Computed values

At the GGA-PBEsol level, Ruddlesden-Popper Sr4Ti3O10 with 1 Ti replaced by Sn per 2 formula units (C2/m space group, no applied stress, a ≤ b in the frame of the ideal RP cell) (remark: the same calculation in PBEsol on the r2SCAN+rVV10 structure missed its lab check) shows a high-frequency dielectric constant along a of 5.36, a clamped-ion permittivity along the b axis of 5.36 and an electronic (ion-clamped) permittivity along c of 5.21.
According to r²SCAN, the point defect Au_i in 4H-carborundum (remark: the guest may have taken a host atom's site; this charge state isn't settled) has a Bader charge of the Au atom in charge state +3 of 0.08 e.
At the PBEsol on r²SCAN geometries level, Au replacing Ag at the peak of the γ-surface path for a 1/6[11-2] displacement on (111) in cubic metallic silver (Ag) in #225 (remark: not checked against measurements) shows a segregation energy at the site closest to the fault plane (negative = bound) of 0.001 eV.
According to r²SCAN, a Ga atom (bonded to 5 O; 2.28 Å from the defect) at interstitial H (charge -1; as a hydroxyl; nearest metals Zn at 2.1 Å, Ga at 2.3 Å, Ga at 2.5 Å, In at 2.9 Å and In at 3.2 Å) in a-InGaZnO4 (cooling rate 270 K/ps) (remark: such values missed their lab check; a learned potential made the glass; metals trap two of the electrons, and in HSE06 such forms are almost never as stable as charge +1; includes a lasting rearrangement of the glass) has a ⁷¹Ga quadrupolar coupling constant C_Q of 18.7 MHz and an asymmetry parameter η of the electric field gradient tensor of 0.54.
At the r²SCAN level, Mo self-diffusion along the coincidence interface of Mo(110) with Ru(0001) (matched at 15:16 surface cells, rotated by 24.7°, Ru strained by 3% and 0.9%) (remark: this method missed its lab check; an idealized interface; metastable, as the host can rebuild around the defect; may depend on the cell's width) shows an Em of the Mo self-interstitial along [-111] of 1.31 eV and an Em of the Mo self-interstitial along [1-12] of 1.31 eV.
At the ωB97M-V//ωB97X-D3(BJ) level, gaseous IrH3 (name: iridium trihydride) (remark: not checked against measurements; includes a large, rough spin-orbit shift) shows a vertical ionization energy of 8.89 eV.
According to r²SCAN+rVV10, the reaction BH3(g) + Cl* → BH2* + HCl(g) (exchange with a surface group; the two bonds swap partners) at a surface Si atom on Cl-terminated Si(001)-(2×1) (calculated in a cell of 2.36 square nanometers) (remark: not checked against measurements) has an initial-state adsorption energy ΔE_ads (negative if energetically favourable) of -0.22 eV, an energy of reaction ΔEr (reactants and products both separated) of 0.70 eV, a pre-desorption reaction energy E_rxn (vs. separated reactants) of 0.28 eV and a volatile by-product desorption energy of 0.42 eV.
According to RPBE//rev-vdW-DF2, the surface reaction CHCHC_ads → CHC_ads + CH_ads at the N/Ti-terminated (100) surface of TiN (remark: not checked against measurements) has a ΔE of reaction with adsorbates at infinite separation of 1.06 eV.
According to rev-vdW-DF2, CHCCHC adsorbed on O-precovered Ir(111) with 5.8 O atoms per nm² (1.03 nm² of surface per periodic cell) (remark: this method missed its lab check on clean surfaces) has an E_f (vs. CH4(g), H2(g)) of 5.29 eV and an E_ads − E_ads(clean surface), positive if weaker of 1.03 eV.
At the LAK on r²SCAN geometries level, a Ga atom (bonded to 5 O at 1.86 to 2.10 Å) in amorphous oxide with a metal composition of In:Ga:Zn = 2:1:1 (defect-free, melt-quenched sample 2) (remark: such values missed their lab check; a learned potential made the glass) shows a ⁷¹Ga quadrupolar coupling constant C_Q of -14.8 MHz.
According to ωB97M-V//ωB97X-D3(BJ), the splitting of a free PbH2 molecule into neutral PbH and H fragments (remark: not checked against measurements) has an energy required to break the bond at T = 0 K of 2.17 eV.
According to r²SCAN, the Σ19 (32-50) twin boundary in WC-type MoP has a largest interstitial void radius, measured to the nearest nucleus of 2.11 Å.
According to r²SCAN+rVV10, an isolated AlN(11-20) slab of 12 cation planes built from the P6_3mc wurtzite phase (bare surfaces) (remark: the same calculation in HSE06 missed its lab check; the k-mesh can miss a band edge) has an E_vac − E_VBM(bulk) averaged over both surfaces of 6.23 eV.
According to harmonic transition-state theory on RPBE//rev-vdW-DF2, the elementary step CH3C(CH)O* + O* → CH3C(C)O* + OH* on Mo(110) has a log10 k_fwd (s⁻¹ per site, unit coverages) at 200 °C of 0.3, a log10 k_fwd (s⁻¹ per site, unit coverages) at 300 °C of 2.5, a log10 k_fwd (s⁻¹ per site, unit coverages) at 400 °C of 4.1 and a log10 kb (s⁻¹ per site, unit coverages) at 300 °C of 9.4.
According to r²SCAN+rVV10, tetragonal P42/nmc ZrO2 with Ge and Ti substituting 3.12% and 3.12% of the cations, respectively (fully relaxed, single Zr30GeTiO64 SQS) (remark: the cell is held, and may deform if free) has a mean BEC of Ge of 3.91 e, a mean BEC of Zr of 5.44 e, a mean BEC of Ti of 5.14 e and a mean BEC of O of -2.69 e.
At the transition-state theory on rev-vdW-DF2//r²SCAN+rVV10 level, the reaction O-[C6H11]* + MoCl5 → O-MoCl4* + [C6H11]Cl at a full inhibitor layer of 3-hexyne (bound by hexyne + H* → C6H11*; 2.7 per nm²) on amorphous MoO3 with 4.1 OH/nm² (model of the native oxide on Mo) (1.46 nm² surface unit cell, gas-phase pressure of 10 Pa) (remark: not checked against measurements; a structure isn't fully relaxed; from a constrained structure, not a true saddle; one patch of a glass that a learned potential made; with estimated vibrations) shows a log10 of the site-normalised net rate (s⁻¹) at 250 °C, parallel reactions not considered of -23.8, a log10 of the site-normalised net rate (s⁻¹) at 400 °C, parallel reactions not considered of -18.8 and a log10 of the site-normalised net rate (s⁻¹) at 550 °C, parallel reactions not considered of -15.6.